Calculated properties

BEEF-vdW predicts that Ag2HgSnSe2S2 (space group C2) has an E_mix (ref. Ag2HgSnS4 and Ag2HgSnSe4, both I-42m) of 0.732 meV/atom.